Calculated properties

| Compound | Space group | System | Method | Remark | Result |
|---|---|---|---|---|---|
| CrOCl | Pmmn | sheet, 1 layer | rev-vdW-DF2 | - | valence band maximum below the vacuum level 5.82 eV |
| Ca2VN3 (001) | No. 15 | 5.7 Å film | DFT (PBE) | doubtful: it includes the strain energy of another functional's geometry | surface energy σ 1.09 J/m2 |
| GeSiO4 | P-421m | (001) surface, 11.1 Å film | DFT (PBEsol) | - | mean distance to the closest neighbouring atom 1.805 Å; height difference between the highest and lowest nuclei in the film 9.988 Å; closest atom–atom distance 1.751 Å |
| AuCuAl4 | No. 67 | - | DFT (PBE) | - | formation energy from the elements -0.16 eV/atom |
| ordered AlTe0.5Se0.25S0.25 | No. 156 | Zn_Al (site 2 of 4), 1 in 16 | PBE+D3(BJ) | doubtful: the moment doesn't fit the electron count, so bands are partly filled on this k-mesh | net spin magnetic moment per cell 0.555 μB; largest atomic spin magnetic moment 0.026 μB |
| orthorhombic BaCl2 | - | Te_Cl (12-fold site), 12.5% Te | PBE+D3 | - | net spin magnetic moment per cell 1 μB; largest atomic spin magnetic moment 0.424 μB |
| LiI3O8 | P-4 | - | DFT (PBE) | doubtful | electron effective mass m* 1.33 m_0 |
| Li2PdP2O7 | Imma | N substituting for O (site 2 of 3), 1 in 14 | DFT (PBE) | - | unit-cell parameter a 6.112 Å; b-axis lattice constant 13.36 Å; c-axis lattice parameter 7.466 Å; mean dopant-site bond length (CN = 2) 1.603 Å; ΔV/V (per-atom volumes) -2.695 % |